First-principles data

With r2SCAN+U, we obtain for monoclinic AgCuFeF6 [C2/c] a F_vib including zero-point energy at 50 K of 46 meV atom⁻¹, a F_vib including zero-point energy at 100 K of 42 meV atom⁻¹, a F_vib including zero-point energy at 200 K of 27 meV atom⁻¹, a F_vib including zero-point energy at 298 K of 2 meV atom⁻¹, a F_vib including zero-point energy at 600 K of -114 meV atom⁻¹ and a F_vib including zero-point energy at 1000 K of -325 meV atom⁻¹.